Calculations on the (100) surface of orthorhombic CdHg2Se2Te (Cmc21) (19.8 Å thick) with DFT-LDA yield an electron affinity of 5.00 eV.

Calculations on the neutral Cu_i defect in orthorhombic CaScCuS2Te (Cmcm) (36-atom supercell, elemental reference states) with DFT-LDA (remark: doubtful: it includes the strain energy of another functional's geometry) yield a defect formation energy of 0.92 eV.